Calculated properties

MgY2F8 [C2/m], [010] axis strained uniaxially by -1.5% by DFT-PBEsol (remark: without LO-TO splitting) → top optical phonon 588 cm-1
MgCd4Se5 [R3m] by PET-OMAD-S (machine-learned potential) → elastic constant C44 12.19 GPa, Poisson's ratio (Hill average) 0.372, longitudinal speed of sound in a polycrystal 3.627 km/s, transverse speed of sound in a polycrystal 1.637 km/s, elastic Debye temperature 181.6 K
Cu2HfTe3 [P21/m] by DFT (r2SCAN) → energy of formation -0.5 eV/atom
rocksalt InSe [Fm-3m] by DFT (LDA) → density of states within about 0.2 eV of the Fermi level 0.504 states/eV per atom, mean Fermi velocity 8.450 10⁵ m/s
CsLaTe2O8 [P-3m1] by DFT (r2SCAN) → static permittivity 8
LaY3Pd4O10 [Pm], +2.4% (001) biaxial strain by PBE0 → calculated smallest direct gap 3.542 eV
PbSi5C6 [Pmm2] by HISS → calculated band gap 1.9 eV
Ta4Nb7Mo [I4/mmm] by SevenNet-0 (machine-learned potential) → volume 18 Å³/atom
Rb2LaBiTeS3 [Pm] by PET-OMAD-S (machine-learned potential) → volume 31 Å³/atom
TiSn2Se6 [C2/m] by r2SCAN+D3(BJ) (remark: without LO-TO splitting) → top optical phonon 271 cm-1
Mg2Al3GaO8 [Cm] by hybrid DFT (HSE06) → mean distance from Al to its 6 nearest neighbours 1.921 Å, mean distance from Ga to its 6 nearest neighbours 1.982 Å
MgZn2F6 [P-31m], at p = 12 GPa by hybrid DFT (HSE06) → calculated smallest direct gap 7.811 eV
Cs4RbCuO2Te [P4/mmm], +2.25% shear strain between [110] and [001] by SevenNet-0 (machine-learned potential) → energy relative to the unstrained cell 0.168 meV/atom, shear stress 0.079 GPa
InAl3P4 [Amm2], at p = 6 GPa by hybrid DFT (HSE06) → calculated band gap 1.9 eV
Cu5Ag [P-6m2] by HISS (remark: doubtful) → density of states within about 0.2 eV of the Fermi level 0.232 states/eV per atom
NbRh3 [Pm-3m], -3% biaxial strain in (111), no Poisson relaxation by hybrid DFT (HSE06) (remark: without LO-TO splitting) → top optical phonon 288 cm-1
SnPb3Cl8 [Cm] by SevenNet-l3i5 (machine-learned potential) → energy of formation -1.2 eV/atom
Na3VO8 [I-42m] by r2SCAN+D3(BJ) → highest zone-centre vibration of the computed cell 958.5 cm⁻¹
In2GaAlP4 [I-42m] by DFT (LDA) → volume 22 Å³/atom
Pb3CdSe4 [C2/m] by DFT (r2SCAN) → calculated smallest direct gap 1.183 eV
Mg3BiClI2 [Pm] by DFT (r2SCAN) → hole mass (harmonic mean over directions) 0.357 m_e
LaPdZnSi2 [I-4m2] by WC → volume 18 Å³/atom
RuAu3 [P-6m2] by SevenNet-0 (machine-learned potential) (remark: without LO-TO splitting) → top optical phonon 289 cm-1
Fr2MoAgI6 [Fm-3m] by DFT-PBEsol → volume 38 Å³/atom